Crystal & Symmetry & Method & Mean distance between the tantalum site and the 8 closest atoms [Å] \\
\hline
Hf₂Ta₃O₁₀ & No. 12 & GGA-PBEsol & 2.151 \\
WTa₃STe₇ & No. 6 & r2SCAN+rVV10 & 2.835 \\
WTa & P21/m & GGA-PBEsol & 2.785 \\
W4Ta3 & C2/m & GGA-PBEsol & 2.774 \\